## amorphous Al2O3 with 7.2 OH per nm², C atom (bonded to 2 H, O and C) of intact adsorbed EtOH, coverage 0.90 per nm²
r2SCAN ΔSCF on r2SCAN+rVV10 geometries results
remark: one small patch, and a learned potential made the glass; the surface is metastable, as it has a lower form
carbon 1s ionisation energy referred to the adsorbate-free surface's vacuum level after calibration against a single measured line: 292.65 eV

## amorphous-phase InGaZnO4, O atom (bonded to 2 In, 1 Ga and 1 Zn; 2.87 Å from the defect) at interstitial H (charge +1; as a hydroxyl; nearest metals Zn at 2.2 Å, In at 2.6 Å, Ga at 2.7 Å, In at 2.8 Å and Ga at 2.9 Å)
r²SCAN results
remark: such values missed their lab check; a learned potential made the glass
C_Q (e²qQ/h) of ¹⁷O: -1.76 MHz
EFG asymmetry parameter η: 0.52

## gas-phase dissociation InMe2(NHtBu)⁺ → InMe(NHtBu)⁺ + CH3
ωB97M-V//ωB97X-D3(BJ) results
remark: not checked against measurements
ΔE of dissociation at 0 K: 1.37 eV

## gaseous RuH2F2, name: difluorodihydridoruthenium
r2SCAN-D4//ωB97X-D3(BJ) results
remark: the singlet is spin-contaminated, so the true gap is probably about twice this
relative electronic energy of the singlet (triplet = 0): 0.40 eV

## the gas-phase dissociation InMe(vinyl) → InMe + C2H3
PBE0-D3(BJ)//ωB97X-D3(BJ) results
remark: not checked against measurements
bond dissociation energy at 0 K: 1.44 eV

## the gas-phase reaction Hf(CH3)2Cp2 + Si(OH)(NH2)3 → Hf(OSi(NH2)3)(CH3)Cp2 + CH4, second reactant: a molecular model of a silanol on nitride; surface modeled: silicon nitride
transition-state theory with Eckart tunneling on r2SCAN-D4//ωB97X-D3(BJ) results
remark: not checked against measurements
log10 rate constant (cm3 molecule-1 s-1, 100 °C, high-P limit): -18.0
log10 rate constant (cm3 molecule-1 s-1, 200 °C, high-P limit): -18.0
log10 rate constant (cm3 molecule-1 s-1, 300 °C, high-P limit): -17.9
log10 rate constant (cm3 molecule-1 s-1, 400 °C, high-P limit): -17.9

## aqueous cleavage of the As-O bond of As(OH)2-OAs(OH)2 (a cluster model of the native oxide of a III-V compound of As) by HF with H3O⁺, 1 M pre-complexed etchant, +3 explicit H2O, direct reaction, no adduct formed
ωB97M-V/SMD//B3LYP-D4 results
remark: this method missed its lab check; the change with temperature is unreliable
largest free energy barrier at 80 °C measured from the reactants or any preceding minimum: 61.3 kJ/mol
log10(k_Eyring/s⁻¹) per bond at 80 °C with 1 mol/L pre-associated etchant: 3.8

## gaseous MgCp(NHtBu)
PBE0-D3(BJ) results
Mg-C bond length (central atom to ligand): 2.313 angstrom
Mg-N bond length (central atom to ligand): 1.898 angstrom
partial charge on the central Mg from IAO population analysis: 1.68 e
q_Bader(Mg), central atom: 1.69 e

## gas-phase reaction Zr(nBu)Cl3 → ZrHCl3 + C4H8, C4H8: 1-butene
CCSD(T)//PBE0-D3(BJ) results
remark: not checked against measurements; the saddle lies below the separated products
ΔH^‡(298 K), single step: 107.7 kJ/mol

## 2H-tungsten(IV) selenide (P6_3/mmc), point defect Ag(W)
DD-RSH-CAM results
remark: a lower state may be missing
ZPL position for electron capture by a center of charge 0: 0.91 eV
lattice relaxation energy for electron capture by the 0 charge state: 0.10 eV
mean phonon energy E_ph for capture of an electron by the 0 charge state: 22 meV
lower bound on the Huang–Rhys factor S for electron capture in charge state 0: 4.7
classical ΔE_b for nonradiative electron capture at charge 0: 1.60 eV
emission peak energy for radiative electron capture in charge state 0: 0.81 eV

## amorphous HfO2 with 6.7 OH per nm², bis(ethylcyclopentadienyl)ruthenium adsorbed on a full inhibitor layer of butanethiol (bound by BuSH + OH* → C4H9S* + H2O; 3.3 per nm²), 1.19 nm² cell
transition-state theory on rev-vdW-DF2//r2SCAN+rVV10 results
remark: not checked against measurements; one patch of a glass that a learned potential made; with estimated vibrations
k_B T² d ln k_des/dT for molecular desorption at 250 °C: 0.58 eV
common logarithm of k_des in s⁻¹ for the molecularly adsorbed species leaving intact at 150 °C: 11.3
common logarithm of k_des in s⁻¹ for the molecularly adsorbed species leaving intact at 250 °C: 12.6

## clean (110) surface of tungsten, reaction Hf(MeCp)2Me(OMe) → C14H19HfO* + H* (by C-H scission; Hf(MeCp)2Me(OMe) = methoxo(methyl)bis(methylcyclopentadienyl)hafnium) at a full inhibitor layer of acetic acid (bound by AcOH → C2H3O2* + ½ H2; 7.4 per nm²), 1.48 nm² supercell, gas pressure 10 Pa
transition-state theory on optB88-vdW//r2SCAN+rVV10 results
remark: not checked against measurements; from a constrained structure, not a true saddle; its electronic state is in doubt; the inhibitors move aside, over an unknown barrier; with estimated vibrations
Arrhenius activation energy at 250 °C, relative to the adsorbed state: 4.76 eV
log10 k_fwd (k_fwd in s⁻¹, adsorbed reactant) at 250 °C: -35.2

## dissociation of adsorbed Ta(CH3)Cl2 into adsorbed TaCl2 and CH3 on the Si-terminated TaSi2(10-12) surface
harmonic transition-state theory on r2SCAN+rVV10//rev-vdW-DF2 results
remark: the same calculation in rev-vdW-DF2 missed its lab check on barriers; the surface itself rearranges
log10 of the forward rate constant in s⁻¹ at 200 °C: 4.4
log10 of the forward rate constant in s⁻¹ at 300 °C: 6.0
log10 of the forward rate constant in s⁻¹ at 400 °C: 7.1

## diamond cubic elemental silicon, point defect Cu(Si), N_defect = 1e20 cm^-3, charge state -1, free-carrier scattering omitted
r2SCAN + T-matrix and Boltzmann transport results
remark: this method missed its lab check on dopants that give free carriers; rough, as its electronic state depends on the k-points; sensitive to a small gap between the defect's levels
⟨τ_ph-def⁻¹⟩ at 1 THz (IFC perturbation only): 1.3 ns⁻¹
⟨τ_ph-def⁻¹⟩ at 1.5 THz (IFC perturbation only): 10 ns⁻¹
⟨τ_ph-def⁻¹⟩ at 2 THz (IFC perturbation only): 70 ns⁻¹
⟨τ_ph-def⁻¹⟩ at 3 THz (IFC perturbation only): 240 ns⁻¹
⟨τ_ph-def⁻¹⟩ at 4 THz (IFC perturbation only): 140 ns⁻¹
⟨τ_ph-def⁻¹⟩ at 6 THz (IFC perturbation only): 95 ns⁻¹

## amorphous SiO2 with 4.1 OH per nm², reaction O-H* + Ru(tmm)(CO)3 → O-Ru(CO)3(tmm·H)* (Ru(tmm)(CO)3 = tricarbonyl(trimethylenemethane)ruthenium) at a full inhibitor layer of 2,2,6,6-tetramethyl-3,5-heptanedione (enol) (bound by Hthd + OH* → C11H19O2* + H2O; 1.4 per nm²), 1.45 nm² cell
r2SCAN+rVV10 results
remark: an unconfirmed saddle; one patch of a glass that a learned potential made; the reference layer relaxed to a lower form; the slab has a lower form
Bader net atomic charge of the reacting O at the saddle point: -1.51 e
Bader net atomic charge of the reacting H at the saddle point: 0.20 e
Bader net atomic charge of the reacting Ru at the saddle point: 0.97 e
Bader net atomic charge of the reacting C at the saddle point: -0.17 e

## bare TiN(100) versus amorphous SiO2 with 4.1 OH per nm², initial uptake of bis(tert-butylimido)bis(dimethylamido)molybdenum after the inhibitor bis(dimethylamino)dimethylsilane (100 Pa; a layer with a one-molecule gap in each cell wherever it stays), precursor pressure of 10 Pa
transition-state theory on r2SCAN+rVV10 (no better than guessing on published processes) results
remark: this method missed its lab check on sticking probabilities; first steps on ideal surfaces, not a film's selectivity; one patch of a glass that a learned potential made; the slab has a lower form; this approach missed its lab check on selectivity; uptake on SiO2 is rough; uptake on TiN(100) may be too high
orders of magnitude in uptake-rate ratio, TiN(100) over SiO2, at 150 °C: 6.8
orders of magnitude in uptake-rate ratio, TiN(100) over SiO2, at 250 °C: 7.8
orders of magnitude in uptake-rate ratio, TiN(100) over SiO2, at 350 °C: 8.5